Calculated properties

the (110) Ta₂Ni₅ surface (Ibam, No. 72) (11.0 Å film) was studied in HSE06, where its D(E) averaged from about 0.2 eV below to about 0.2 eV above E_F equals 0.454 states/eV per atom. Within HSE06, the (101̄0) WMoC surface (P3̄m1, No. 164) (10.5 Å film) is found to have a D(E) averaged from about 0.2 eV below to about 0.2 eV above E_F of 0.459 states/eV per atom. the (112̄0) corundum-type dititanium trioxide surface (5.0 Å film) was studied in PBEsol, where its D(E) averaged from about 0.2 eV below to about 0.2 eV above E_F equals 0.536 states/eV per atom. TiTaMoAl (P4mm, No. 99) was studied in r2SCAN+SOC, where its D(E) averaged from about 0.4 eV below to about 0.4 eV above E_F equals 0.524 states/eV per atom. Within r2SCAN, aluminum at the gallium position (Al_Ga) in YCu₃Ga₂ (P6/mmm, No. 191) (1 in 12) is found to have a D(E) averaged from about 0.4 eV below to about 0.4 eV above E_F of 0.426 states/eV per atom. A (11-20) film of V2AlC (about 7 Å thick (on the ordered crystal's own axes), with Sn for the outermost Al) was studied in LDA, where its calculated E_g equals 0.00 eV. the (110) TiNbMnRu surface (F4̄3m, No. 216) (6.5 Å film) was studied in LDA, where its work function Φ equals 4.74 eV. Ru₃CoNi₂ (Cm, No. 8) was studied in PBEsol, where its B_0 equals 296 GPa. Within r2SCAN, La₃SnO₃ (C2/m, No. 12) (remark: doubtful: the average over energy may be far from the value at the Fermi level itself, and can even change the other way) is found to have a D(E) averaged from about 0.4 eV below to about 0.4 eV above E_F of 0.208 states/eV per atom. Within PBEsol+DMFT, neutral gallium on the tantalum site (Ga_Ta) in TaMnGa₂ (P4/mmm, No. 123) (32-atom cell) is found to have a maximum long-time d-shell magnetic moment in the paramagnetic phase of 3.075 μ_B and a largest instantaneous d-shell magnetic moment of 3.327 μ_B. the (010) InGa₂As₂Sb surface (Cm, No. 8) (6.3 Å film) was studied in PET-OMat-S (machine-learned potential), where its surface energy σ equals 0.48 J m-2. Within PBEsol, gallium at the aluminum position (Ga_Al) in WCrFeAl (F4̄3m, No. 216) (1 in 8) is found to have a D(E) averaged from about 0.4 eV below to about 0.4 eV above E_F of 0.956 states/eV per atom, a DOS spin polarization near E_F of -41.95 %, a total magnetization of the cell of 7.542 μ_B and a highest spin magnetic moment among all atomic sites of 0.644 μ_B. Within PBEsol, macedonite (lead(II) titanate) is found to have an isotropic shear modulus μ (Hill approximation) of 47.06 GPa, a VRH-averaged elastic modulus E of 118.4 GPa, a C11 of 250.3 GPa, a C12 of 104.7 GPa, a C13 of 75.28 GPa and a C33 of 51.85 GPa. When PbTiO3 (P4mm) is measured, the Young's modulus is 81 GPa (298 K), the C11 is 235 GPa (single crystal, Brillouin scattering), the C12 is 101 GPa (single crystal, Brillouin scattering), the C13 is 99 GPa (single crystal, Brillouin scattering) and the C33 is 66 GPa (tetragonal). Within PBEsol, Ag substituting for Mg in BaCa2Mg2Sn2 (R-3m) (1 in 8) is found to have a D(E) averaged from about 0.4 eV below to about 0.4 eV above E_F of 0.252 states/eV per atom. Ge substituting for In (site 4 of 8) in In4TeSe2S (Pm) (1 in 16) was studied in LDA (remark: doubtful), where its total magnetization of the cell equals 0.441 μ_B and its highest spin magnetic moment among all atomic sites equals 0.076 μ_B. Within LDA, antimony at the nitrogen position (Sb_N) (site 5 of 5) in In₄GaN₅ (R3m, No. 160) (1 in 15) (remark: doubtful: it includes the strain energy of another functional's geometry) is found to have a substitution energy of 3.99 eV.